Simulation summary

According to r2SCAN, hydrogen interstitial (H_i) in low-density amorphous InGaZnO4, density 4.75 g/cc (averaged over O sites coordinated by 1 In, 1 Ga and 1 Zn) (remark: a learned potential made the glass; not checked against measurements) has an energy relative to the average O site (charge +1) of -0.03 eV.
At the r2SCAN level, tetragonal ZrO2 (P4_2/nmc) (tetragonal structure, in shear on (010) along [100], other stresses relaxed) (remark: past the first instability in r2SCAN) shows a strain energy (at 22.8% shear strain) of 272.6 meV/atom and a strain energy (at 24.5% shear strain) of 304.9 meV/atom.
According to r²SCAN+rVV10, the etch reaction CuCl2(s) + TMEDA(g) → CuCl2(TMEDA)(g) (TMEDA = tetramethylethylenediamine) of CuCl2 (bulk) (C2/m) has an overall reaction energy per atom removed of -0.01 eV.
At the a mean-field microkinetic model on rev-vdW-DF2 (worse than guessing on published processes) level, two-step thermal ALD of TiSi2 (TiI4 → SiH3Cl) on the Si-terminated (021) face of C49-TiSi2 (axis convention a < c < b) (doses: 10 Pa for 2 s then 100 Pa for 10 s, with 5 s purges) (remark: this model missed its lab check; some by-products' volatility is assumed; no growth of TiSi2; that may be false, as this functional puts deposition too far uphill; not yet steady) shows a net Si growth per cycle (100 °C) of 0.00 atoms/nm² and a net Ti growth per cycle (100 °C) of 0.00 atoms/nm².
At the RPBE//r²SCAN+rVV10 level, the reaction Cl* + H* → HCl(g) (recombinative desorption) at neighbouring atoms of two dimers in one row (Si-Cl and Si-H) on (001)-(2×1) surface of Si0.5Ge0.5, hydrogen-terminated away from the reaction site (surface supercell of 2.46 nm²) (remark: r2SCAN+rVV10 missed its lab check on barriers; one random arrangement of the alloy) shows an activation barrier of 2.78 eV, a reverse barrier (from the adsorbed products) of -0.04 eV and an overall barrier (largest rise from any state to a later one, desorption included) of 2.81 eV.
At the PBEsol ΔSCF on r²SCAN+rVV10 geometries level, a surface Ni atom (bonded to 6 Al and 3 Ni, and to 2 C of the adsorbate; level with the adsorbate-free surface's top heavy atom) beside intact adsorbed thiophene on bare NiAl(110) (coverage 1.08 per nm²) (remark: its lab check passed, but had no case like this) shows a core-level Ni 2p3/2 binding energy (from the Fermi level, calibrated to one measured line) of 853.01 eV and a core-level Ni 2p3/2 binding-energy shift (relative to the substrate's own line) of 0.14 eV.
At the ωB97X-D3(BJ) level, the insertion channel of the gas-phase SiH2 + VOCl3 reaction leading to VO(SiH2Cl)Cl2 (remark: a species has a lower, rearranged form) shows a reaction entropy at 298 K and 1 bar of -142.2 J/(mol K) and a zero-point contribution to the reaction enthalpy of 15.3 kJ/mol.
At the rev-vdW-DF2 level, the band of the rock of CH3 bonded to N (mixed with the rock of CH3 bonded to C; the higher in wavenumber of 2 such; 2 modes per cell) at the reacting site after the step Si-H* + Hf(NEtMe)4 → Si-Hf(NEtMe)3* + HNEtMe on 2×1-reconstructed (100) face of silicon with one hydrogen atom chemisorbed on every dimer atom (simulation cell of 1.2 nm²) (remark: the product may have lower forms) shows a harmonic wavenumber (intensity-weighted mean) of 1205 cm-1.
According to r²SCAN+rVV10, (1,3-cyclohexadiene)(p-cymene)ruthenium adsorbed on a full inhibitor layer of (dimethylamino)trimethylsilane (bound by SiMe3(NMe2) → SiC5H14N* + ½ H2; 1.9 per nm²), less one molecule per cell, on clean (0001) surface of ruthenium (supercell area of 1.57 nm²) has a shortest distance from the molecule's C to the surface's Ru of 2.23 Å, a shortest distance from the molecule's Ru to the surface's Ru of 2.35 Å, a height of the precursor's Ru above the undisturbed layer's top heavy atom of -2.7 Å and a net Bader charge of the adsorbed molecule of -0.58 e.
At the PBE0-D3(BJ)/SMD//B3LYP-D4 level, HF2⁻-mediated Si–O bond scission in the SiO2 model cluster Si(OH)F2-OSiH3 in water (with 4 extra explicit water molecules and 1 M etchant, via an associative route) (remark: this method missed its lab check) shows a Gibbs energy of the reactant complex relative to the separated reactants (25 °C) of 13.0 kJ/mol, a Gibbs energy of the first transition state relative to the separated reactants (Si-F forms and 2 H transfers, 25 °C) of 26.9 kJ/mol, a Gibbs energy of the first intermediate relative to the separated reactants (adduct, 25 °C) of -4.5 kJ/mol, a Gibbs energy of the second transition state relative to the separated reactants (Si-F forms and H transfer, 25 °C) of 29.7 kJ/mol, a Gibbs energy of the second intermediate relative to the separated reactants (adduct, 25 °C) of 13.5 kJ/mol and a Gibbs energy of the third intermediate relative to the separated reactants (adduct, 25 °C) of 7.0 kJ/mol.
At the r²SCAN+rVV10 level, tetragonal (P42/nmc) ZrO2 with La on 6.25% of the cation sites and compensating vacancies on 1.56% of the O sites, with the dopants filling adjacent cation planes in turn, normal to the polar phase's b axis (stress-free, Zr30La2O63 cell) (remark: this method missed its lab check) shows an energy relative to the polar Pca21 phase of 8.2 meV per formula unit.
At the ωB97M-V/SMD//B3LYP-D4 level, the oxidative attack of HO2⁻ on the Si–Si bond of the SiHF2–SiH3 cluster model of Si in water (3 further explicit waters, etchant at 1 mol/L, a second alternative to the lowest path found, multistep oxidation) (remark: this method missed its lab check; rough, as a constrained structure stands in for a saddle) shows a Gibbs energy barrier at 25 °C (largest rise from the reactants or any minimum reached first) of 79.6 kJ/mol.